Simulation summary

* clean m-HfO2(-111), S atom (in SH; bonded to H, and to Hf of the surface) of reacted H2S (split into SH (on Hf) and H (on O)), surface concentration Γ = 0.76 nm⁻²: r2SCAN on r2SCAN+rVV10 geometries (remark: other products may be lower) ground-state Bader charge of S -0.60 e, final-state Bader charge of S, including the core-hole charge -0.34 e, increase in the adsorbate's Bader electron population with the core hole (an overestimate of the charge transfer) 0.30